Computed values

Formula & Symmetry & Theory & Result & experimental value \\
\hline
orthorhombic TiTaSi & Fmmm & r²SCAN & formation energy -0.69 eV per atom & - \\
H-phase Ti$_2$AlN & - & r²SCAN & density 4.34 g/cm³; energy above competing phases -30 meV/atom; cohesive energy 5.73 eV/atom; states at Fermi level 0.46 per eV per atom & density 4.3 g/cm³ \\